DFT results

Calculations on V2O(PO4)2F2 in I4mm, no. 107 with r²SCAN+U yield a density of 2.69 g/cm³ and an energy above competing phases of 25 meV/atom.
With r2SCAN meta-GGA, we obtain for LuOsIrB2 in Fdd2, no. 43 a density of 13.47 g/cm³, an energy above competing phases of 13 meV/atom, a cohesive energy of 7.06 eV/atom and a states at Fermi level of 0.23 per eV per atom.
With GGA-PBE, we obtain for RbGd2CuS4 in Cmcm, no. 63 a density of 5.06 g/cm³, an energy above competing phases of -29 meV/atom and a cohesive energy of 4.66 eV/atom.
With r²SCAN+rVV10, we obtain for Hg3SeS3 in P1, no. 1 a density of 7.54 g/cm³, an energy above competing phases of 60 meV/atom and a cohesive energy of 2.17 eV/atom.